Computed values

Formula, Case, Functional, Remark, Lowest segregation energy relative to the same kind of site in bulk NiSi (negative if bound) [eV]
titanium substituted for silicon at the (111) twin boundary in MnP-structured NiSi, 0.88 solute atoms per nm², DFT (PBEsol), not checked against measurements, -0.46